DFT results

crystal, space group, functional, result
In2VTe4, P-3m1, r2SCAN+rVV10, maximum spin moment within an atomic sphere 2.60 μB
Ni2PdO4, "Cmmm, #65", r2SCAN+U, maximum spin moment within an atomic sphere 1.68 μB; average spin splitting in the highest 1 eV of occupied states 0.092 eV; average spin splitting in the lowest 1 eV of unoccupied states 0.005 eV; energy of the lowest competing magnetic order relative to the lowest altermagnetic order 0.5 meV per magnetic atom
La3AuSi3, "Imm2, #44", r2SCAN meta-GGA, maximum spin moment within an atomic sphere 0.20 μB
Ti2Mn3Al, "P4/mmm, #123", r2SCAN meta-GGA, maximum spin moment within an atomic sphere 3.11 μB
VSn2, "I4/mcm, #140", r2SCAN meta-GGA, maximum spin moment within an atomic sphere 2.07 μB
ZnCoGeO4, Cmcm, r2SCAN+U, maximum spin moment within an atomic sphere 2.62 μB; energy of the lowest competing magnetic order relative to the lowest altermagnetic order -4.4 meV per magnetic atom
FeInF5, "Immm, #71", r2SCAN+U, maximum spin moment within an atomic sphere 3.37 μB
Ti4V2In5, "P2/m, #10", r2SCAN meta-GGA, maximum spin moment within an atomic sphere 0.44 μB
Sr2Ru3O10, "P-1, #2", r2SCAN meta-GGA, maximum spin moment within an atomic sphere 1.45 μB
MgRh2IrO6, "R3, #146", r2SCAN meta-GGA, maximum spin moment within an atomic sphere 0.39 μB
BaLa2Zn, P4/mmm, r2SCAN meta-GGA, maximum spin moment within an atomic sphere 0.10 μB
ScFeRhSi2, "I-4m2, #119", r2SCAN meta-GGA, maximum spin moment within an atomic sphere 1.42 μB